non-crystalline SiO2 carrying 4.1 OH per nm² of surface, Si atom (in C4H10O2Si; bonded to 2 O, and to 2 O of the surface) of the adsorbed product of the step O-H* + O-Si(OEt)3* → (O)2Si(OEt)2* + EtOH (earlier: Si(OEt)4 binds at O-H and loses OEt as EtOH), θ = 0.69 nm⁻² by HSE06 ΔSCF on r2SCAN+rVV10 geometries (remark: not checked against measurements; one small patch, and a learned potential made the glass; the surface is metastable, as it has a lower form; the product may have lower forms) → core-level Si 2p3/2 binding-energy shift (relative to Si bonded to 4 O in gaseous Si(OEt)4) 1.10 eV